Computed values

Calculations on atomic boron adsorbed on the (111) surface of Cu [#225] (close-packed, square-faceted A steps separated by 12.4 Å terraces on unreconstructed vicinal (557), one B for every 7.6 Å of step) with RPBE on rescaled PBEsol geometries (remark: the same calculation in r2SCAN+rVV10 missed its lab check) yield a binding energy to the step (from its best terrace site to its best step site, positive if it gathers at steps) of 1.03 eV, a change in the step energy per length (on moving the B from the terrace to the step) of -132 meV/Å, a log10 of the ratio of its best step site's occupancy to its best terrace site's (dilute Boltzmann estimate at 25 °C) of 17.4, a log10 of the ratio of its best step site's occupancy to its best terrace site's (dilute Boltzmann estimate at 200 °C) of 11.0 and a log10 of the ratio of its best step site's occupancy to its best terrace site's (dilute Boltzmann estimate at 400 °C) of 7.7.